Calculations on the neutral point defect V_Te in altaite (PbTe) (32-atom cell, Pb-rich) with r2SCAN (remark: doubtful: it includes the strain energy of another functional's geometry) yield a formation energy of 1.28 eV.

With SevenNet-0 (machine-learned potential), we obtain for the neutral point defect V_S (site 2 of 3) in NbWS3Se (P3m1, No. 156) (24-atom cell, from the pure elements) (remark: doubtful: it includes the strain energy of another functional's geometry) a formation energy of 2.86 eV.

Calculations on a neutral O vacancy in ZnO (P42/mnm) (under +3% of biaxial strain in the (001) plane, 32-atom cell, O-rich) with PBE+D3 (remark: doubtful: it includes the strain energy of another functional's geometry) yield a formation energy of 3.67 eV.

Calculations on the neutral point defect V_Te in Cs2MnTe2 (C2/c, No. 15) (30-atom cell, from the pure elements) with PBE yield a formation energy of 3.47 eV.

With LDA, we obtain for the neutral point defect V_S in In3GaSe3S (P3m1, No. 156) (32-atom cell, from the pure elements) (remark: doubtful: it includes the strain energy of another functional's geometry) a formation energy of 2.74 eV.

Calculations on the neutral point defect V_Zn (site 3 of 5) in MgZn5O6 (P3m1, No. 156) (36-atom cell, from the pure elements) with revPBE (remark: doubtful: it includes the strain energy of another functional's geometry) yield a formation energy of 5.17 eV.

Calculations on the neutral point defect Sn_Ge (site 1 of 6) in SnSi2Ge3 (P3m1, No. 156) (48-atom cell, from the pure elements) with PBEsol yield a formation energy of 0.22 eV.

With PBEsol, we obtain for the neutral point defect Nb_Ta in TaNbN (P3m1, No. 156) (27-atom cell, from the pure elements) a formation energy of -0.04 eV.

Calculations on the neutral point defect Sn_i in α-SnO (32-atom cell, O-rich) with PBE+D3(BJ) yield a formation energy of 6.54 eV.

Calculations on a neutral Hf vacancy (next to 5 S and 1 Se) in a sheet of Hf2S3Se (36-atom cell, from the pure elements) with PBEsol yield a formation energy of 6.56 eV.

With PET-OMat-S (machine-learned potential), we obtain for the neutral point defect Ti_Ir (site 2 of 2) in Ti6Ir7Al16 (Fm-3m, No. 225) (29-atom cell, from the pure elements) a formation energy of 3.27 eV.

With PBEsol, we obtain for the neutral point defect Zn_i in 4H-ZnS (32-atom cell, Zn-rich) a formation energy of 3.10 eV.

With SCAN, we obtain for the neutral point defect V_As (5-fold site) in Zr2As3Se (P4mm, No. 99) (24-atom cell, from the pure elements) (remark: doubtful: it includes the strain energy of another functional's geometry) a formation energy of 2.52 eV.

With LDA, we obtain for the neutral point defect Ti_Te (next to 2 Ti and 1 Zr) in ZrTi2SnTe8 (P2/m, No. 10) (24-atom cell, from the pure elements) (remark: doubtful: it includes the strain energy of another functional's geometry) a formation energy of 2.18 eV.

Calculations on a neutral Te vacancy (next to 3 As) in Ge2As2Te5 (P-3m1) (36-atom cell, from the pure elements) with PBE (remark: doubtful: it includes the strain energy of another functional's geometry) yield a formation energy of 1.54 eV.

With PET-OMat-S (machine-learned potential), we obtain for a neutral H interstitial in W3Mo2 (I4/mmm) (25-atom cell, W-rich) a formation energy of 0.53 eV.